Calculated properties

MgIn3Bi in P-1 by r²SCAN+rVV10 → indium 5s occupation number per atom 1.4, occupied In 5s band center relative to the Fermi level -4.74 eV, indium 5p occupation number per atom 1.9, occupied In 5p band center relative to the Fermi level -3.44 eV, bismuth 6s occupation number per atom 1.8, occupied Bi 6s band center relative to the Fermi level -10.73 eV
NaNd2IrO6 in P21/c by r2SCAN → neodymium 5d occupation number per atom 1.2, occupied Nd 5d band center relative to the valence band maximum -3.90 eV, iridium 5d occupation number per atom 6.3, occupied Ir 5d band center relative to the valence band maximum -4.56 eV, oxygen 2p occupation number per atom 4.9, occupied O 2p band center relative to the valence band maximum -3.45 eV
Au2PdIn in F-43m by r2SCAN → indium 5p occupation number per atom 2.3, occupied In 5p band center relative to the Fermi level -3.92 eV
Ni4Pd2O9 in P-3c1 by r²SCAN+U → nickel 3d occupation number per atom 8.1, occupied Ni 3d band center relative to the Fermi level -3.38 eV, palladium 4d occupation number per atom 7.9, occupied Pd 4d band center relative to the Fermi level -4.28 eV, oxygen 2p occupation number per atom 5.0, occupied O 2p band center relative to the Fermi level -3.90 eV
Sr2CaBiO6 in C2/m by r2SCAN → bismuth 6s occupation number per atom 0.9, occupied Bi 6s band center relative to the Fermi level -7.93 eV, bismuth 6p occupation number per atom 1.1, occupied Bi 6p band center relative to the Fermi level -3.35 eV, oxygen 2p occupation number per atom 5.1, occupied O 2p band center relative to the Fermi level -1.33 eV
Y2Pt3CuSn4 in P-4m2 by r2SCAN → yttrium 4d occupation number per atom 2.0, occupied Y 4d band center relative to the Fermi level -2.28 eV, platinum 5d occupation number per atom 9.1, occupied Pt 5d band center relative to the Fermi level -3.77 eV, copper 3d occupation number per atom 9.7, occupied Cu 3d band center relative to the Fermi level -3.13 eV
V2Co2Ir2ZnAl in P-4m2 by r2SCAN → vanadium 3d occupation number per atom 3.9, occupied V 3d band center relative to the Fermi level -2.69 eV, cobalt 3d occupation number per atom 7.8, occupied Co 3d band center relative to the Fermi level -2.48 eV, iridium 5d occupation number per atom 8.1, occupied Ir 5d band center relative to the Fermi level -3.79 eV
La4SbAsS2 in P2/m by r²SCAN+rVV10 → lanthanum 5d occupation number per atom 2.0, lanthanum 4f occupation number per atom 0.2, occupied La 4f band center relative to the Fermi level -2.20 eV, antimony 5s occupation number per atom 1.4, occupied Sb 5s band center relative to the Fermi level -9.16 eV, antimony 5p occupation number per atom 3.6
Sr6Ni5O15 in R32 by r²SCAN+U → nickel 3d occupation number per atom 8.0, occupied Ni 3d band center relative to the valence band maximum -3.98 eV, oxygen 2p occupation number per atom 5.1, occupied O 2p band center relative to the valence band maximum -2.76 eV
SrAg2Sb2 in I4/mmm by r²SCAN+rVV10 → silver 4d occupation number per atom 9.9, occupied Ag 4d band center relative to the Fermi level -5.28 eV, antimony 5s occupation number per atom 1.8, occupied Sb 5s band center relative to the Fermi level -9.86 eV, antimony 5p occupation number per atom 4.1, occupied Sb 5p band center relative to the Fermi level -3.24 eV
Cu7Au3Al4 in C2/m by r2SCAN → copper 3d occupation number per atom 9.8, occupied Cu 3d band center relative to the Fermi level -3.32 eV, gold 5d occupation number per atom 9.6, occupied Au 5d band center relative to the Fermi level -5.46 eV, aluminum 3p occupation number per atom 2.6, occupied Al 3p band center relative to the Fermi level -4.11 eV
Sr2Au3InGa4 in P-4m2 by r2SCAN → gold 5d occupation number per atom 9.6, occupied Au 5d band center relative to the Fermi level -5.07 eV, indium 5s occupation number per atom 1.1, occupied In 5s band center relative to the Fermi level -6.06 eV, indium 5p occupation number per atom 2.3, occupied In 5p band center relative to the Fermi level -3.54 eV
Ti10CuSn6 in P-31m by r2SCAN → titanium 3d occupation number per atom 3.0, occupied Ti 3d band center relative to the Fermi level -1.40 eV, copper 3d occupation number per atom 9.6, occupied Cu 3d band center relative to the Fermi level -3.44 eV, tin 5s occupation number per atom 1.4, occupied Sn 5s band center relative to the Fermi level -7.99 eV
CoAlAm3S7 in P6_3 by r2SCAN → cobalt 3d occupation number per atom 7.7, occupied Co 3d band center relative to the Fermi level -2.05 eV, aluminum 3p occupation number per atom 1.6, americium 6d occupation number per atom 1.8, americium 5f occupation number per atom 6.5, occupied Am 5f band center relative to the Fermi level -0.77 eV
BaGaGeH in P3m1 by r2SCAN → barium 5p occupation number per atom 6.0, occupied Ba 5p band center relative to the valence band maximum -13.28 eV, gallium 4s occupation number per atom 1.1, occupied Ga 4s band center relative to the valence band maximum -6.87 eV, gallium 4p occupation number per atom 2.2, occupied Ga 4p band center relative to the valence band maximum -3.59 eV
C10H6CrO5 in P-1 by r²SCAN+rVV10 → chromium 3d occupation number per atom 5.2, occupied Cr 3d band center relative to the valence band maximum -1.32 eV, hydrogen 1s occupation number per atom 0.6, occupied H 1s band center relative to the valence band maximum -6.78 eV, carbon 2p occupation number per atom 2.5, occupied C 2p band center relative to the valence band maximum -5.64 eV